When Ar segregated at the Σ7 (21-30)[0001] symmetric tilt grain boundary in hcp Ru (Ru-site substitution at the loosest site, GB area per solute 0.61 nm²) is calculated with DFT-r2SCAN (remark: this method missed its lab check), the solute binding energy relative to a substitutional site in bulk Ru, negative if bound is -3.22 eV.